Computed values

With r2SCAN+rVV10, we obtain for the RuO$_2$(110)/monolayer ZrNCl contact an ideal work of separation (unrelaxed) of 0.310 J/m^2, a vertical separation d$_z$ at the interface of 2.41 Å, a WF of the contact of 5.49 eV and a sheet-induced vacuum level shift of -0.0982 eV.
Calculations on cubic SrS(100)/spinel ZnCr$_2$O$_4$(100) with r2SCAN+rVV10 with HSE06 band edges yield a valence band offset of SrS with respect to ZnCr$_2$O$_4$ of 1.23 eV and a conduction band offset of SrS with respect to ZnCr$_2$O$_4$ of 0.392 eV.
With HSE06+SOC, we obtain for the Ge$_{0.90625}$Si$_{0.09375}$–Si heterointerface on Si$_{0.5}$Ge$_{0.5}$(001) a conduction band offset of Si with respect to Ge0.90625Si0.09375 of -0.655 eV, a valence band offset of Ge0.90625Si0.09375 with respect to Si of 0.692 eV, a calculated band gap of Ge0.90625Si0.09375 of 0.756 eV and a calculated band gap of Si of 0.793 eV.
With r2SCAN+rVV10, we obtain for cubic SrO(100) on a palmierite-type Sr$_3$V$_2$O$_8$(01$\bar{1}$2) substrate a work of separation W$_{sep}$ of 0.706 J/m^2, a shortest interatomic distance across the interface of 2.43 Å and an interface dipole potential step ΔV of -0.376 eV.
With HSE06+SOC, we obtain for the InAs–Ga$_{0.8125}$Al$_{0.1875}$Sb heterointerface on InAs(001) a conduction band offset of Ga0.8125Al0.1875Sb with respect to InAs of 1.03 eV, a valence band offset of InAs with respect to Ga0.8125Al0.1875Sb of -0.524 eV, a calculated band gap of InAs of 0.300 eV and a calculated band gap of Ga0.8125Al0.1875Sb of 0.810 eV.
With r2SCAN+rVV10 with HSE06 band edges, we obtain for Pm-3m SrTiO3(100) on I41/a SrWO4(001) a valence band offset of SrTiO$_3$ with respect to SrWO$_4$ of 2.04 eV and a conduction band offset of SrTiO$_3$ with respect to SrWO$_4$ of -0.572 eV.
Calculations on Pm-3m TiIr3(100) on Fd-3m ZnGa2O4(100) with r2SCAN+rVV10 yield a shortest interatomic distance across the interface of 1.82 Å and an interface dipole potential step ΔV of -0.108 eV.
With r2SCAN+rVV10, we obtain for trigonal TiSe$_2$(0001) on a L21 Co$_2$FeAl(111) substrate a work of separation W$_{sep}$ of 1.72 J/m^2, a shortest interatomic distance across the interface of 2.31 Å and a contact potential across the interface of 1.39 eV.
With r2SCAN with HSE06 band edges, we obtain for BaSi on amorphous Al2O3 (remark: a learned potential made the glass; doubtful) a Φ$_{Bp}$ of 5.06 eV.
With DFT (r2SCAN), we obtain for a (1 3 0)-oriented orthorhombic Th-Ni-Al compound ThNi$_4$Al surface (space group No. 65) (spin-restricted) a surface energy γ of 1.97 J/m^2.
With r2SCAN+rVV10 with HSE06 band edges, we obtain for a tetragonal Nb$_5$Si$_3$(100) contact to cubic CaTe(100) (remark: this method failed a lab check: a barrier's change between two metals on one substrate) a Φ$_{Bn}$ of 0.432 eV and a Φ$_{Bp}$ of 1.59 eV.
Calculations on a tetragonal Sn(110) contact to hexagonal AlN(0001)B, lattice match 3 with r2SCAN+rVV10 with HSE06 band edges (remark: this method failed a lab check: a barrier's change between two metals on one substrate) yield a Φ$_{Bn}$ of 2.53 eV and a Φ$_{Bp}$ of 3.11 eV.
With HSE06+SOC, we obtain for ZnO/Mg0.375Zn0.625O on Al0.5625Ga0.4375N(10−10) a conduction band offset of Mg$_{0.375}$Zn$_{0.625}$O with respect to ZnO of 0.461 eV, a calculated band gap of ZnO of 2.49 eV and a calculated band gap of Mg$_{0.375}$Zn$_{0.625}$O of 3.35 eV.
With r2SCAN+rVV10, we obtain for Fm-3m Pb(111) on Pmc21 AlGaN2(010) [wurtzite (10-10)] (remark: this method failed a lab check: work of separation) a work of separation W$_{sep}$ of 1.18 J/m^2.
Calculations on bcc W(110) on a tetragonal YPO$_4$(100) substrate, lattice match 2 with r2SCAN+rVV10 (remark: this method failed a lab check: work of separation) yield a work of separation W$_{sep}$ of 1.00 J/m^2.
Calculations on BeZn2P2 (space group I-42d) with DFT (r2SCAN) yield a net magnetic moment μ of 0.00 μB per atom.
With DFT (r2SCAN), we obtain for ZrSb (space group P63/mmc) a crystal density of 6.92 g/cm³, an E$_{coh}$ per atom of 4.91 eV per atom and a total DOS at the Fermi energy of 0.655 per eV per atom.
Calculations on hexagonal AlN(0001)B on a trigonal CaMg$_2$N$_2$(0001) substrate, lattice match 2 with r2SCAN+rVV10 yield a work of separation W$_{sep}$ of 2.45 J/m^2, a shortest interatomic distance across the interface of 1.77 Å and an interface dipole potential step ΔV of -0.245 eV.
With DFT (r2SCAN), we obtain for W in Ni at 600 K a GB segregation free energy of -0.230 eV, a strongest segregation energy of -0.294 eV and an excess volume per solute atom of 5.21 Å^3.
Calculations on cubic ZnSe(110) on a cubic AlP(110) substrate with r2SCAN+rVV10 yield a work of separation W$_{sep}$ of 1.72 J/m^2, a shortest interatomic distance across the interface of 2.31 Å and an interface dipole potential step ΔV of -0.0925 eV.
Calculations on hexagonal C(0001) on a rhombohedral Al$_2$O$_3$(0001) substrate with r2SCAN+rVV10 yield a shortest interatomic distance across the interface of 2.84 Å and an interface dipole potential step ΔV of -0.858 eV.
Calculations on Pna21 MgSiN2(010) on Pnma LaGaO3(110) with r2SCAN+rVV10 yield a work of separation W$_{sep}$ of 2.05 J/m^2, a shortest interatomic distance across the interface of 1.69 Å and an interface dipole potential step ΔV of 1.23 eV.
With r2SCAN+rVV10, we obtain for P-3m1 HfS2(0001) on C2/m AlNbO4(20-1), fit 3 a work of separation W$_{sep}$ of 0.180 J/m^2, a shortest interatomic distance across the interface of 2.82 Å and an interface dipole potential step ΔV of -0.227 eV.
Calculations on orthorhombic LaScO$_3$(100)/cubic PbTe(110) with r2SCAN+rVV10 with HSE06 band edges yield a valence band offset of LaScO$_3$ with respect to PbTe of -2.69 eV and a conduction band offset of LaScO$_3$ with respect to PbTe of 2.77 eV.
Calculations on cubic BP(110)/cubic C(111), lattice match 4 with r2SCAN+rVV10 with HSE06 band edges yield a valence band offset of BP with respect to C of 0.265 eV and a conduction band offset of BP with respect to C of -3.09 eV.
With HSE06+SOC, we obtain for the AlN–Ga$_{0.375}$Al$_{0.625}$N heterointerface on GaN(0001) a conduction band offset of Ga0.375Al0.625N with respect to AlN of -0.618 eV, a calculated band gap of AlN of 5.08 eV and a calculated band gap of Ga0.375Al0.625N of 4.31 eV.
Calculations on cubic CdTe(111)B on an orthorhombic SiS$_2$(100) substrate with r2SCAN+rVV10 yield a work of separation W$_{sep}$ of 0.164 J/m^2, a shortest interatomic distance across the interface of 2.77 Å and an interface dipole potential step ΔV of 0.756 eV.
With r2SCAN+rVV10, we obtain for hexagonal NbSe$_2$(0001) on a hexagonal Re(10$\bar{1}$0) substrate, lattice match 2 a work of separation W$_{sep}$ of 2.06 J/m^2, a shortest interatomic distance across the interface of 2.41 Å and a contact potential across the interface of 0.942 eV.
Calculations on a fcc Pt(111) contact to monoclinic Nb$_2$O$_5$(100) with r2SCAN+rVV10 with HSE06 band edges (remark: this method failed a lab check: a barrier's change between two metals on one substrate) yield a Φ$_{Bn}$ of 0.814 eV and a Φ$_{Bp}$ of 3.29 eV.
With r2SCAN+rVV10, we obtain for the TaS$_2$/monolayer GaSe contact an ideal work of separation (unrelaxed) of 0.257 J/m^2, a vertical separation d$_z$ at the interface of 3.37 Å, a WF of the contact of 6.13 eV and a sheet-induced vacuum level shift of -0.387 eV.
Calculations on a cubic LuRh$_2$(100) contact to cubic LiCl(100) with r2SCAN+rVV10 with HSE06 band edges (remark: this method failed a lab check: a barrier's change between two metals on one substrate) yield a Φ$_{Bn}$ of 2.88 eV and a Φ$_{Bp}$ of 5.01 eV.
Calculations on cubic CoGa(111) on a hexagonal BN(0001) substrate with r2SCAN+rVV10 (remark: this method failed a lab check: work of separation) yield a work of separation W$_{sep}$ of 0.587 J/m^2.